Relaxed structures from a DFT study of the etch step (*O)SiCl3 + HF(g) → *OH + SiCl3F(g) (HF breaking the last Si-O back bond; once the site has reacted with 2 HCl) on α-cristobalite SiO2(101) with 4.9 single silanols per nm²

They can include metastable forms, forms that only their symmetry keeps from distorting, and reference structures, such as a clean host or a free molecule. Many lattices were held, and may come from another functional. Learned potentials proposed many of the starting structures, and made any amorphous part.

A slab (3 Cl, 1 F, 18 H, 63 O and 32 Si atoms), relaxed in r2SCAN+rVV10 with the first 40 atoms held:
117
Lattice="12.8567 0 0 -2.0524 12.6918 0 0 0 25" pbc="T T F"
H 7.08 2.814 6
H 3.353 5.987 6
H -0.375 9.16 6
H 8.755 12.333 6
H 1.73 0.184 6.474
H 10.859 3.357 6.474
H 7.132 6.53 6.474
H 3.405 9.703 6.474
O 5.86 1.102 7.332
O 2.133 4.275 7.332
O 11.262 7.448 7.332
O 7.535 10.621 7.332
Si 6.589 2.542 7.355
Si 2.862 5.715 7.355
Si -0.866 8.888 7.355
Si 8.264 12.061 7.355
Si 2.254 0.295 7.843
O 9.267 0.518 7.774
Si 11.383 3.467 7.843
O 5.539 3.691 7.774
Si 7.656 6.64 7.843
O 1.812 6.864 7.774
Si 3.929 9.813 7.843
O 10.941 10.037 7.774
O 0 2.816 7.898
O 9.129 5.989 7.898
O 5.402 9.162 7.898
O 1.675 12.335 7.898
Si 5.232 0.017 8.345
O 2.383 1.84 8.29
Si 1.505 3.19 8.345
O 11.512 5.013 8.29
Si 10.634 6.363 8.345
O 7.785 8.186 8.29
Si 6.907 9.536 8.345
O 4.058 11.358 8.29
O 7.806 2.577 8.414
O 4.078 5.75 8.414
O 0.351 8.923 8.414
O 9.481 12.096 8.414
Si 9.104 1.716 8.86
O 10.408 2.671 8.868
Si 5.377 4.89 8.854
O 6.679 5.847 8.864
Si 1.65 8.065 8.855
O 2.955 9.02 8.866
Si 10.778 11.238 8.85
O -0.773 12.189 8.866
O 5.256 0.635 9.833
O 1.56 3.882 9.798
O 10.686 7.033 9.81
O 6.888 10.172 9.833
O 5.192 4.294 10.345
O 10.541 10.671 10.343
O 8.933 1.139 10.378
O 1.451 7.498 10.354
Si 4.512 0.401 11.244
O 0.19 2.171 11.184
Si 0.909 3.62 11.243
O 9.111 5.464 11.174
Si 9.993 6.82 11.244
O 1.705 11.657 11.226
O 5.571 8.384 11.282
Si 6.267 9.839 11.282
O 3.444 1.603 11.475
O -0.153 4.785 11.58
O 9.032 8.067 11.578
H 5.226 11.858 11.587
O 5.083 10.903 11.686
Si 9.528 1.485 11.849
Si 5.684 4.436 11.883
Si 1.933 7.684 11.891
Si 11.063 10.874 11.862
O -0.35 10.18 12.034
O 10.978 0.829 12.084
O 9.658 3.074 12.076
O 7.184 3.865 12.078
O 3.404 7.062 12.098
O -1.586 12.436 12.218
Si 12.538 1.148 12.336
Si 8.702 4.363 12.291
O 5.754 5.983 12.329
O 2.04 9.247 12.298
Si 1.172 10.608 12.347
O 5.66 0.526 12.377
O 2.071 3.666 12.371
O 11.137 6.756 12.384
Si 4.953 7.38 12.412
O 7.435 9.98 12.38
Si 3.326 2.688 12.679
Si -0.394 5.897 12.737
O 4.664 3.584 12.806
O 0.877 6.892 12.831
Si 8.764 9.142 12.761
O 10.009 10.168 12.865
O 8.537 0.819 12.965
H 4.448 10.821 13.114
H 3.599 12.656 13.165
O -0.061 1.833 13.789
O 8.914 5.01 13.771
O 1.287 11.335 13.806
O 5.087 8.062 13.871
F 4.025 11.045 13.96
H 0.862 1.809 14.095
O 2.93 1.919 14.065
H 9.8 4.91 14.148
O -0.749 5.161 14.146
H 3.217 1.001 14.169
H 5.971 8.209 14.23
O 8.428 8.39 14.161
H -0.353 4.295 14.306
H 8.772 7.499 14.292
H 2.073 11.068 14.301
Si 8.541 0.772 14.584
Cl 6.963 11.612 15.226
Cl 6.725 1.319 15.289
Cl 9.912 2.07 15.328

A slab (3 Cl, 1 F, 18 H, 63 O and 32 Si atoms), relaxed in r2SCAN+rVV10 with the first 40 atoms held:
117
Lattice="12.8567 0 0 -2.0524 12.6918 0 0 0 25" pbc="T T F"
H 7.08 2.814 6
H 3.353 5.987 6
H -0.375 9.16 6
H 8.755 12.333 6
H 1.73 0.184 6.474
H 10.859 3.357 6.474
H 7.132 6.53 6.474
H 3.405 9.703 6.474
O 5.86 1.102 7.332
O 2.133 4.275 7.332
O 11.262 7.448 7.332
O 7.535 10.621 7.332
Si 6.589 2.542 7.355
Si 2.862 5.715 7.355
Si -0.866 8.888 7.355
Si 8.264 12.061 7.355
Si 2.254 0.295 7.843
O 9.267 0.518 7.774
Si 11.383 3.467 7.843
O 5.539 3.691 7.774
Si 7.656 6.64 7.843
O 1.812 6.864 7.774
Si 3.929 9.813 7.843
O 10.941 10.037 7.774
O 0 2.816 7.898
O 9.129 5.989 7.898
O 5.402 9.162 7.898
O 1.675 12.335 7.898
Si 5.232 0.017 8.345
O 2.383 1.84 8.29
Si 1.505 3.19 8.345
O 11.512 5.013 8.29
Si 10.634 6.363 8.345
O 7.785 8.186 8.29
Si 6.907 9.536 8.345
O 4.058 11.358 8.29
O 7.806 2.577 8.414
O 4.078 5.75 8.414
O 0.351 8.923 8.414
O 9.481 12.096 8.414
Si 5.374 4.894 8.847
Si 9.108 1.719 8.853
O 10.407 2.675 8.869
O 6.679 5.846 8.862
Si 1.65 8.064 8.851
O 2.95 9.031 8.864
Si 10.779 11.236 8.853
O -0.772 12.189 8.862
O 1.528 3.887 9.797
O 10.65 7.011 9.824
O 6.94 10.164 9.824
O 5.29 0.573 9.867
O 5.149 4.302 10.323
O 1.466 7.485 10.341
O 10.561 10.668 10.346
O 8.947 1.118 10.361
H 4.933 11.678 10.676
O 0.104 2.239 11.206
Si 0.856 3.675 11.244
Si 4.48 0.507 11.28
O 9.083 5.518 11.293
Si 9.983 6.863 11.286
O 5.435 8.617 11.344
Si 6.274 9.99 11.281
O 1.626 11.79 11.298
O 3.495 1.79 11.398
O 5.333 11.333 11.488
O -0.177 4.87 11.568
O 9.033 8.138 11.585
Si 9.518 1.477 11.839
Si 5.653 4.547 11.843
Si 1.935 7.73 11.874
Si 11.066 10.91 11.868
O 7.115 3.892 12.025
O 10.952 0.839 12.127
O 9.537 3.051 12.073
O 3.4 7.108 12.122
O -0.354 10.213 12.087
O 5.794 6.124 12.16
O 2.056 9.312 12.199
O -1.592 12.484 12.17
Si 8.625 4.37 12.332
H 5.891 12.571 12.322
Si 12.52 1.182 12.356
O 2.007 3.715 12.377
O 11.138 6.822 12.415
Si 4.942 7.479 12.412
O 7.408 10.063 12.415
Si 1.177 10.654 12.365
O 5.503 0.674 12.513
Si 3.324 2.819 12.658
O 8.436 0.615 12.835
O 4.604 3.793 12.812
Si -0.386 5.962 12.762
O 0.862 6.996 12.825
Si 8.745 9.209 12.772
O 9.99 10.239 12.87
H 3.747 12.633 13.075
O -0.056 1.833 13.813
O 8.825 4.971 13.82
O 1.415 11.327 13.826
O 5.109 8.02 13.921
O 2.977 2.017 14.03
H 0.861 1.782 14.13
F 5.001 11.96 14.143
O -0.589 5.241 14.189
O 8.403 8.455 14.164
H 3.614 1.364 14.342
H -0.384 4.304 14.279
H 5.992 8.221 14.255
H 8.867 7.637 14.375
H 8.95 4.322 14.527
Si 8.157 0.416 14.625
H 1.539 10.749 14.584
Cl 9.638 1.971 14.941
Cl 6.665 1.531 15.535
Cl 7.229 11.697 15.612

A slab (3 Cl, 1 F, 18 H, 63 O and 32 Si atoms), relaxed in r2SCAN+rVV10 with the first 40 atoms held:
117
Lattice="12.8567 0 0 -2.0524 12.6918 0 0 0 25" pbc="T T F"
H 7.08 2.814 6
H 3.353 5.987 6
H -0.375 9.16 6
H 8.755 12.333 6
H 1.73 0.184 6.474
H 10.859 3.357 6.474
H 7.132 6.53 6.474
H 3.405 9.703 6.474
O 5.86 1.102 7.332
O 2.133 4.275 7.332
O 11.262 7.448 7.332
O 7.535 10.621 7.332
Si 6.589 2.542 7.355
Si 2.862 5.715 7.355
Si -0.866 8.888 7.355
Si 8.264 12.061 7.355
Si 2.254 0.295 7.843
O 9.267 0.518 7.774
Si 11.383 3.467 7.843
O 5.539 3.691 7.774
Si 7.656 6.64 7.843
O 1.812 6.864 7.774
Si 3.929 9.813 7.843
O 10.941 10.037 7.774
O 0 2.816 7.898
O 9.129 5.989 7.898
O 5.402 9.162 7.898
O 1.675 12.335 7.898
Si 5.232 0.017 8.345
O 2.383 1.84 8.29
Si 1.505 3.19 8.345
O 11.512 5.013 8.29
Si 10.634 6.363 8.345
O 7.785 8.186 8.29
Si 6.907 9.536 8.345
O 4.058 11.358 8.29
O 7.806 2.577 8.414
O 4.078 5.75 8.414
O 0.351 8.923 8.414
O 9.481 12.096 8.414
Si 10.776 11.237 8.85
Si 9.109 1.721 8.857
O 10.408 2.678 8.865
Si 5.379 4.892 8.852
O 6.677 5.852 8.862
Si 1.649 8.064 8.855
O 2.951 9.027 8.865
O -0.772 12.187 8.864
O 1.534 3.876 9.803
O 10.646 7.031 9.813
O 6.922 10.159 9.829
O 5.276 0.561 9.873
O 5.204 4.292 10.338
O 10.537 10.658 10.335
O 8.927 1.144 10.356
O 1.458 7.495 10.353
H 5.065 11.771 10.694
O 0.137 2.196 11.212
Si 0.86 3.643 11.246
O 9.13 5.423 11.213
Si 9.947 6.819 11.248
Si 4.464 0.473 11.28
O 5.401 8.575 11.315
Si 6.22 9.964 11.27
O 1.604 11.754 11.294
O 3.479 1.755 11.414
O 5.238 11.258 11.496
O -0.19 4.831 11.561
O 8.952 8.052 11.574
Si 9.445 1.428 11.881
Si 5.667 4.535 11.873
Si 1.903 7.717 11.897
Si 11.02 10.876 11.864
O 10.928 0.818 12.076
O -0.397 10.177 12.075
O 9.567 3.012 12.186
O 7.14 3.943 12.151
O 5.758 6.114 12.193
O 3.365 7.102 12.17
O -1.633 12.441 12.205
Si 12.475 1.149 12.342
O 2.001 9.29 12.263
O 2.006 3.707 12.389
Si 8.683 4.351 12.355
O 11.101 6.807 12.384
Si 4.914 7.473 12.416
O 7.353 10.002 12.416
Si 1.123 10.641 12.369
O 5.433 0.628 12.562
H 6.007 12.573 12.571
Si 3.316 2.792 12.663
Si -0.434 5.938 12.723
Si 8.69 9.144 12.747
O 4.603 3.758 12.811
O 0.831 6.941 12.832
O 9.942 10.167 12.842
O 8.429 0.716 12.908
H 3.922 12.577 12.851
O -0.13 1.805 13.813
O 8.93 5.032 13.817
O 1.307 11.342 13.831
O 5.122 8.046 13.915
O 2.965 1.984 14.035
H 0.789 1.763 14.122
O -0.787 5.199 14.132
H 3.508 1.207 14.224
H 9.838 4.972 14.151
H 6.031 8.175 14.218
O 8.368 8.392 14.154
F 4.688 11.366 14.239
H -0.359 4.355 14.315
H 8.719 7.502 14.279
H 1.265 10.775 14.605
Si 5.08 11.886 15.685
Cl 6.546 1.108 15.844
Cl 7.06 11.667 15.915
Cl 4.07 10.73 16.996

A slab (3 Cl, 1 F, 18 H, 63 O and 32 Si atoms), relaxed in r2SCAN+rVV10 with the first 40 atoms held:
117
Lattice="12.8567 0 0 -2.0524 12.6918 0 0 0 25" pbc="T T F"
H 7.08 2.814 6
H 3.353 5.987 6
H -0.375 9.16 6
H 8.755 12.333 6
H 1.73 0.184 6.474
H 10.859 3.357 6.474
H 7.132 6.53 6.474
H 3.405 9.703 6.474
O 5.86 1.102 7.332
O 2.133 4.275 7.332
O 11.262 7.448 7.332
O 7.535 10.621 7.332
Si 6.589 2.542 7.355
Si 2.862 5.715 7.355
Si -0.866 8.888 7.355
Si 8.264 12.061 7.355
Si 2.254 0.295 7.843
O 9.267 0.518 7.774
Si 11.383 3.467 7.843
O 5.539 3.691 7.774
Si 7.656 6.64 7.843
O 1.812 6.864 7.774
Si 3.929 9.813 7.843
O 10.941 10.037 7.774
O 0 2.816 7.898
O 9.129 5.989 7.898
O 5.402 9.162 7.898
O 1.675 12.335 7.898
Si 5.232 0.017 8.345
O 2.383 1.84 8.29
Si 1.505 3.19 8.345
O 11.512 5.013 8.29
Si 10.634 6.363 8.345
O 7.785 8.186 8.29
Si 6.907 9.536 8.345
O 4.058 11.358 8.29
O 7.806 2.577 8.414
O 4.078 5.75 8.414
O 0.351 8.923 8.414
O 9.481 12.096 8.414
Si 9.106 1.719 8.854
O 10.409 2.67 8.873
Si 5.378 4.893 8.853
O 6.679 5.85 8.862
Si 1.65 8.063 8.856
O 2.952 9.024 8.863
Si 10.775 11.236 8.851
O -0.773 12.188 8.865
O 1.556 3.917 9.779
O 10.661 7.048 9.805
O 6.97 10.148 9.827
O 5.23 0.603 9.864
O 5.213 4.293 10.344
O 1.468 7.479 10.349
O 10.516 10.674 10.338
O 8.911 1.124 10.367
H 5.612 12.048 10.819
O 0.29 2.172 11.179
Si 0.924 3.659 11.232
O 9.149 5.454 11.2
Si 9.977 6.844 11.246
Si 4.53 0.421 11.314
Si 6.253 10.008 11.266
O 1.652 11.727 11.346
O 5.385 8.658 11.37
O 5.276 11.32 11.366
O -0.176 4.791 11.578
O 8.987 8.072 11.588
O 3.614 1.694 11.684
Si 9.554 1.457 11.834
Si 5.713 4.578 11.863
Si 1.934 7.701 11.89
Si 11.058 10.857 11.854
O 11.035 0.861 11.967
O -0.372 10.125 11.978
O 9.614 3.038 12.109
O 7.18 3.958 12.131
O 5.822 6.164 12.133
O 3.402 7.083 12.141
O 2.038 9.272 12.246
O -1.567 12.419 12.211
Si 12.585 1.147 12.306
O 2.098 3.773 12.332
Si 8.723 4.372 12.332
H 4.326 12.381 12.33
O 11.139 6.806 12.369
Si 4.936 7.491 12.419
O 7.409 10.055 12.39
Si 1.118 10.594 12.397
O 5.694 0.383 12.485
Si -0.406 5.926 12.722
Si 3.37 2.884 12.777
O 0.873 6.906 12.823
Si 8.72 9.174 12.752
O 8.63 0.69 12.927
O 4.68 3.827 12.857
O 9.993 10.166 12.856
O -0.071 1.841 13.763
O 8.987 4.999 13.807
H 5.265 0.441 13.888
O 5.123 8 13.939
O 1.058 11.138 13.908
H 0.832 1.828 14.122
H 9.905 4.979 14.121
O -0.791 5.201 14.13
O 2.926 2.274 14.211
H 6.021 8.181 14.246
O 8.346 8.44 14.153
H -0.358 4.364 14.337
H 1.734 11.694 14.32
H 8.766 7.596 14.355
Si 8.629 0.266 14.485
H 3.544 1.657 14.639
Cl 5.374 11.348 14.737
F 4.817 0.439 14.773
Cl 8.429 12.465 15.116
Cl 7.926 1.828 15.557

A slab (3 Cl, 1 F, 18 H, 63 O and 32 Si atoms), relaxed in r2SCAN+rVV10 with the first 40 atoms held:
117
Lattice="12.8567 0 0 -2.0524 12.6918 0 0 0 25" pbc="T T F"
H 7.08 2.814 6
H 3.353 5.987 6
H -0.375 9.16 6
H 8.755 12.333 6
H 1.73 0.184 6.474
H 10.859 3.357 6.474
H 7.132 6.53 6.474
H 3.405 9.703 6.474
O 5.86 1.102 7.332
O 2.133 4.275 7.332
O 11.262 7.448 7.332
O 7.535 10.621 7.332
Si 6.589 2.542 7.355
Si 2.862 5.715 7.355
Si -0.866 8.888 7.355
Si 8.264 12.061 7.355
Si 2.254 0.295 7.843
O 9.267 0.518 7.774
Si 11.383 3.467 7.843
O 5.539 3.691 7.774
Si 7.656 6.64 7.843
O 1.812 6.864 7.774
Si 3.929 9.813 7.843
O 10.941 10.037 7.774
O 0 2.816 7.898
O 9.129 5.989 7.898
O 5.402 9.162 7.898
O 1.675 12.335 7.898
Si 5.232 0.017 8.345
O 2.383 1.84 8.29
Si 1.505 3.19 8.345
O 11.512 5.013 8.29
Si 10.634 6.363 8.345
O 7.785 8.186 8.29
Si 6.907 9.536 8.345
O 4.058 11.358 8.29
O 7.806 2.577 8.414
O 4.078 5.75 8.414
O 0.351 8.923 8.414
O 9.481 12.096 8.414
Si 9.107 1.718 8.849
Si 10.777 11.237 8.849
O 10.409 2.673 8.87
Si 5.379 4.894 8.851
O 6.682 5.845 8.865
Si 1.651 8.063 8.856
O 2.951 9.024 8.864
O -0.77 12.188 8.867
O 1.553 3.909 9.783
O 10.649 7.012 9.822
O 6.935 10.167 9.822
O 5.214 0.619 9.858
O 5.209 4.287 10.343
O 1.468 7.474 10.348
O 10.541 10.67 10.337
O 8.924 1.148 10.362
O 0.274 2.152 11.174
Si 0.905 3.641 11.225
O 9.157 5.397 11.242
Si 4.554 0.47 11.318
Si 9.98 6.798 11.27
O 5.58 8.44 11.271
Si 6.248 9.917 11.266
O 5.071 10.982 11.543
O 3.492 1.664 11.583
O -0.203 4.761 11.57
O 8.992 8.022 11.617
O 1.846 11.725 11.56
Si 9.569 1.403 11.823
Si -1.749 10.846 11.843
Si 5.712 4.489 11.871
Si 1.966 7.654 11.883
O -0.296 10.16 11.939
H 5.299 11.848 11.899
O 11.044 0.804 11.979
O 7.18 3.827 12.1
O 3.447 7.038 12.079
O 9.623 2.971 12.186
O -1.539 12.407 12.22
Si 12.591 1.122 12.307
O 2.074 3.763 12.336
O 5.833 6.037 12.263
O 2.066 9.209 12.293
H 6.333 1.435 12.377
Si 8.713 4.302 12.353
O 11.152 6.776 12.387
Si 4.988 7.418 12.386
O 7.446 10.048 12.356
O 5.749 0.667 12.466
Si 1.182 10.547 12.474
Si 3.317 2.815 12.73
Si -0.394 5.89 12.727
Si 8.747 9.17 12.743
O 4.69 3.667 12.825
O 0.911 6.84 12.811
O 10.052 10.127 12.837
O 8.606 0.588 12.871
O -0.07 1.825 13.761
O 8.908 4.929 13.838
H 5.288 0.467 13.922
O 5.125 8.032 13.875
O 1.047 11.007 14.01
H 0.835 1.802 14.117
O -0.761 5.162 14.138
O 2.88 2.176 14.155
H 9.814 4.916 14.179
H 6.017 8.219 14.198
O 8.363 8.488 14.17
H -0.344 4.312 14.321
H 8.823 7.684 14.43
H 1.719 11.563 14.425
Si 8.602 0.25 14.462
H 3.497 1.566 14.591
F 4.813 0.362 14.767
Cl 5.401 11.322 14.797
Cl 8.41 12.582 15.148
Cl 7.815 1.865 15.401

A slab (3 Cl, 1 F, 18 H, 63 O and 32 Si atoms), relaxed in r2SCAN+rVV10 with the first 40 atoms held:
117
Lattice="12.8567 0 0 -2.0524 12.6918 0 0 0 25" pbc="T T F"
H 7.08 2.814 6
H 3.353 5.987 6
H -0.375 9.16 6
H 8.755 12.333 6
H 1.73 0.184 6.474
H 10.859 3.357 6.474
H 7.132 6.53 6.474
H 3.405 9.703 6.474
O 5.86 1.102 7.332
O 2.133 4.275 7.332
O 11.262 7.448 7.332
O 7.535 10.621 7.332
Si 6.589 2.542 7.355
Si 2.862 5.715 7.355
Si -0.866 8.888 7.355
Si 8.264 12.061 7.355
Si 2.254 0.295 7.843
O 9.267 0.518 7.774
Si 11.383 3.467 7.843
O 5.539 3.691 7.774
Si 7.656 6.64 7.843
O 1.812 6.864 7.774
Si 3.929 9.813 7.843
O 10.941 10.037 7.774
O 0 2.816 7.898
O 9.129 5.989 7.898
O 5.402 9.162 7.898
O 1.675 12.335 7.898
Si 5.232 0.017 8.345
O 2.383 1.84 8.29
Si 1.505 3.19 8.345
O 11.512 5.013 8.29
Si 10.634 6.363 8.345
O 7.785 8.186 8.29
Si 6.907 9.536 8.345
O 4.058 11.358 8.29
O 7.806 2.577 8.414
O 4.078 5.75 8.414
O 0.351 8.923 8.414
O 9.481 12.096 8.414
Si 9.098 1.72 8.847
Si 5.379 4.894 8.846
O 10.409 2.664 8.873
O 6.68 5.85 8.861
Si 1.651 8.065 8.853
O 2.954 9.02 8.863
Si 10.778 11.237 8.858
O -0.778 12.194 8.863
O 1.571 3.838 9.823
O 10.677 7.032 9.815
O 6.98 10.155 9.825
O 5.252 0.612 9.853
O 5.197 4.291 10.325
O 1.462 7.476 10.345
O 8.836 1.145 10.351
O 10.55 10.698 10.364
H 5.486 11.993 10.84
O 0.124 2.187 11.226
O 9.154 5.423 11.186
O 1.575 11.719 11.177
Si 4.505 0.395 11.284
Si 0.931 3.596 11.278
Si 9.992 6.806 11.253
O 5.418 8.593 11.309
Si 6.246 9.973 11.252
O 5.227 11.237 11.387
O 3.576 1.674 11.616
O -0.117 4.794 11.587
O 9.01 8.034 11.605
Si 9.438 1.443 11.83
Si 5.693 4.551 11.844
O 10.884 0.747 11.93
Si 1.946 7.736 11.874
Si 11.031 10.874 11.904
O 9.618 3.019 12.139
O 7.168 3.923 12.072
O 5.82 6.131 12.147
O 3.402 7.099 12.133
O -0.388 10.185 12.105
O 2.03 9.309 12.199
Si 12.407 1.123 12.293
Si 8.697 4.348 12.308
Si 1.143 10.659 12.337
O -1.674 12.442 12.306
O 2.041 3.587 12.445
O 11.144 6.721 12.391
Si 4.95 7.473 12.395
O 7.387 10.002 12.393
H 4.172 12.264 12.389
O 5.557 0.274 12.511
Si -0.343 5.926 12.719
Si 3.413 2.772 12.812
O 4.648 3.818 12.814
O 0.886 6.96 12.835
Si 8.702 9.136 12.759
O 8.441 0.764 12.904
O 9.957 10.149 12.871
O 12.533 1.785 13.794
O 8.91 4.997 13.789
O 1.274 11.314 13.806
H 12.347 2.729 13.907
O 5.139 8.025 13.901
H 2.008 11.917 13.974
O -0.576 5.11 14.127
H 9.782 4.893 14.188
H 6.038 8.198 14.211
O 8.337 8.387 14.156
O 3.387 2.136 14.276
H 8.683 7.498 14.296
Si 8.128 0.627 14.48
H 2.637 1.683 14.7
Cl 5.253 11.506 14.84
H 0.617 1.244 14.939
H -0.088 5.403 14.901
Cl 6.894 2.098 15.081
Cl 9.875 0.756 15.51
F 1.312 1.035 15.562

A slab (3 Cl, 1 F, 18 H, 63 O and 32 Si atoms), relaxed in r2SCAN+rVV10 with the first 40 atoms held:
117
Lattice="12.8567 0 0 -2.0524 12.6918 0 0 0 25" pbc="T T F"
H 7.08 2.814 6
H 3.353 5.987 6
H -0.375 9.16 6
H 8.755 12.333 6
H 1.73 0.184 6.474
H 10.859 3.357 6.474
H 7.132 6.53 6.474
H 3.405 9.703 6.474
O 5.86 1.102 7.332
O 2.133 4.275 7.332
O 11.262 7.448 7.332
O 7.535 10.621 7.332
Si 6.589 2.542 7.355
Si 2.862 5.715 7.355
Si -0.866 8.888 7.355
Si 8.264 12.061 7.355
Si 2.254 0.295 7.843
O 9.267 0.518 7.774
Si 11.383 3.467 7.843
O 5.539 3.691 7.774
Si 7.656 6.64 7.843
O 1.812 6.864 7.774
Si 3.929 9.813 7.843
O 10.941 10.037 7.774
O 0 2.816 7.898
O 9.129 5.989 7.898
O 5.402 9.162 7.898
O 1.675 12.335 7.898
Si 5.232 0.017 8.345
O 2.383 1.84 8.29
Si 1.505 3.19 8.345
O 11.512 5.013 8.29
Si 10.634 6.363 8.345
O 7.785 8.186 8.29
Si 6.907 9.536 8.345
O 4.058 11.358 8.29
O 7.806 2.577 8.414
O 4.078 5.75 8.414
O 0.351 8.923 8.414
O 9.481 12.096 8.414
Si 9.106 1.719 8.85
Si 10.775 11.237 8.849
O 10.408 2.672 8.869
Si 5.378 4.892 8.853
O 6.678 5.849 8.861
Si 1.651 8.067 8.859
O 2.956 9.02 8.863
O -0.776 12.189 8.864
O 1.546 3.88 9.801
O 10.665 7.047 9.806
O 6.954 10.151 9.83
O 5.267 0.602 9.853
O 5.203 4.296 10.343
O 10.503 10.674 10.335
O 8.923 1.121 10.362
O 1.466 7.523 10.37
H 5.494 12.022 10.869
O 0.127 2.225 11.208
Si 0.888 3.654 11.25
O 9.059 5.548 11.211
Si 9.959 6.89 11.241
O 1.592 11.707 11.188
Si 4.507 0.39 11.274
O 5.404 8.61 11.35
Si 6.231 9.991 11.264
O 5.225 11.268 11.415
O 3.553 1.672 11.54
O -0.148 4.85 11.575
O 9.011 8.152 11.562
Si 9.497 1.533 11.83
Si 5.673 4.544 11.876
Si 1.908 7.755 11.917
Si 11.022 10.9 11.851
O 9.632 3.127 11.982
O -0.408 10.178 12.01
O 10.928 0.866 12.127
O 7.158 3.957 12.14
O 5.755 6.124 12.194
O 3.37 7.135 12.192
O -1.626 12.47 12.174
Si 12.5 1.175 12.348
Si 8.694 4.411 12.304
O 2.002 9.324 12.303
Si 1.098 10.667 12.341
O 2.049 3.681 12.375
O 11.105 6.814 12.38
Si 4.923 7.49 12.435
O 7.371 10.054 12.405
H 4.176 12.341 12.414
O 5.553 0.347 12.511
Si 3.35 2.772 12.714
Si -0.42 5.962 12.726
Si 8.708 9.216 12.749
O 4.634 3.751 12.831
O 0.837 6.968 12.845
O 8.436 0.95 12.918
O 9.954 10.239 12.871
O -0.081 1.827 13.812
O 8.981 4.95 13.809
O 1.116 11.423 13.769
O 5.153 8.047 13.937
H 0.842 1.797 14.115
O 2.976 2.026 14.114
H 9.909 4.948 14.095
O -0.799 5.221 14.129
O 8.354 8.453 14.143
H 6.069 8.155 14.228
H 3.36 1.15 14.258
H -0.348 4.395 14.339
H 8.851 7.663 14.377
Si 8.224 0.833 14.504
H 1.779 11.246 14.454
Cl 5.751 11.557 14.918
Cl 6.703 1.977 15.149
Cl 9.918 1.327 15.484
H 3.741 11.556 15.603
F 2.838 11.451 15.838

A slab (18 H, 63 O and 31 Si atoms), relaxed in r2SCAN+rVV10 with the first 40 atoms held:
112
Lattice="12.8567 0 0 -2.0524 12.6918 0 0 0 25" pbc="T T F"
H 7.08 2.814 6
H 3.353 5.987 6
H -0.375 9.16 6
H 8.755 12.333 6
H 1.73 0.184 6.474
H 10.859 3.357 6.474
H 7.132 6.53 6.474
H 3.405 9.703 6.474
O 5.86 1.102 7.332
O 2.133 4.275 7.332
O 11.262 7.448 7.332
O 7.535 10.621 7.332
Si 6.589 2.542 7.355
Si 2.862 5.715 7.355
Si -0.866 8.888 7.355
Si 8.264 12.061 7.355
Si 2.254 0.295 7.843
O 9.267 0.518 7.774
Si 11.383 3.467 7.843
O 5.539 3.691 7.774
Si 7.656 6.64 7.843
O 1.812 6.864 7.774
Si 3.929 9.813 7.843
O 10.941 10.037 7.774
O 0 2.816 7.898
O 9.129 5.989 7.898
O 5.402 9.162 7.898
O 1.675 12.335 7.898
Si 5.232 0.017 8.345
O 2.383 1.84 8.29
Si 1.505 3.19 8.345
O 11.512 5.013 8.29
Si 10.634 6.363 8.345
O 7.785 8.186 8.29
Si 6.907 9.536 8.345
O 4.058 11.358 8.29
O 7.806 2.577 8.414
O 4.078 5.75 8.414
O 0.351 8.923 8.414
O 9.481 12.096 8.414
Si 9.111 1.723 8.849
Si 10.776 11.237 8.85
O 10.408 2.681 8.864
Si 5.379 4.893 8.851
O 6.679 5.85 8.863
Si 1.649 8.065 8.855
O 2.952 9.026 8.867
O -0.771 12.186 8.865
O 1.513 3.845 9.817
O 10.65 7.016 9.818
O 6.92 10.155 9.832
O 5.3 0.572 9.872
O 8.937 1.145 10.344
O 5.194 4.293 10.336
O 10.531 10.659 10.335
O 1.447 7.505 10.355
H 4.87 11.617 10.837
O 0.037 2.192 11.224
Si 0.813 3.615 11.248
O 9.107 5.412 11.211
Si 9.942 6.8 11.247
Si 4.519 0.512 11.299
O 5.458 8.517 11.3
Si 6.253 9.924 11.283
O 3.438 1.724 11.402
O 1.702 11.774 11.365
O -0.21 4.828 11.551
O 8.95 8.033 11.563
O 5.27 11.187 11.603
Si 9.393 1.432 11.88
Si 5.635 4.518 11.88
Si 1.896 7.718 11.899
Si 11.028 10.876 11.86
O -0.364 10.227 12.035
O 3.363 7.1 12.142
O 10.847 0.791 12.166
O 9.529 3.008 12.195
O 7.109 3.917 12.157
O 5.739 6.084 12.237
O -1.691 12.444 12.216
O 1.998 9.284 12.291
Si 12.407 1.141 12.37
O 1.954 3.657 12.396
Si 8.649 4.351 12.356
O 11.088 6.79 12.391
Si 4.911 7.459 12.413
O 7.393 9.98 12.422
Si 1.153 10.657 12.397
O 5.493 0.694 12.566
H 6.437 0.932 12.578
H 5.998 12.53 12.621
Si 3.276 2.756 12.656
Si -0.44 5.928 12.723
O 8.256 0.771 12.833
O 4.56 3.731 12.796
O 0.826 6.931 12.828
Si 8.722 9.114 12.753
O 9.985 10.121 12.843
O -0.167 1.806 13.83
O 8.896 5.034 13.816
O 5.083 8.061 13.903
O 1.273 11.334 13.873
O 2.933 1.948 14.029
H 0.756 1.759 14.125
H 9.805 4.979 14.147
O -0.788 5.182 14.129
H 3.473 1.174 14.233
H 5.98 8.217 14.225
O 8.409 8.354 14.154
H -0.381 4.323 14.296
H 8.71 7.442 14.252
H 1.203 10.76 14.64
